Simulation summary

1. tetragonal Mg2 Mo1 Ru1 (space group P4mm, #99), Mössbauer hyperfine parameters of 99Ru: r²SCAN Ru IS vs. Ru metal -0.06 mm/s, Ru quadrupole coupling constant -0.29 mm/s, principal EFG component V_zz at the Ru site -3.71 ×10²¹ V/m², EFG asymmetry (Ru) 0.00
2. tetragonal Ir3 O16 Ru1 Sr8 (space group I-4, #82), Mössbauer hyperfine parameters of 99Ru: r²SCAN Ru IS vs. Ru metal -0.17 mm/s, Ru quadrupole coupling constant -0.07 mm/s, principal EFG component V_zz at the Ru site -0.88 ×10²¹ V/m², EFG asymmetry (Ru) 0.17
3. tetragonal Eu1 Ge1 Ru1 (space group P4/nmm, #129), Mössbauer hyperfine parameters of 99Ru: r²SCAN Ru IS vs. Ru metal -0.42 mm/s, Ru quadrupole coupling constant 0.56 mm/s, principal EFG component V_zz at the Ru site 7.18 ×10²¹ V/m², EFG asymmetry (Ru) 0.00
4. orthorhombic Ru2 Sc3 Si3 (space group Cmcm, #63), Mössbauer hyperfine parameters of 99Ru: r²SCAN Ru IS vs. Ru metal -0.19 mm/s, Ru quadrupole coupling constant -0.37 mm/s, principal EFG component V_zz at the Ru site -4.77 ×10²¹ V/m², EFG asymmetry (Ru) 0.52